Simulation summary

Pd3AlPb2Br2 (palladium aluminum lead bromide) [Imm2], at 1.5 gigapascals by DFT (LDA) → volume 21.6 Å³/atom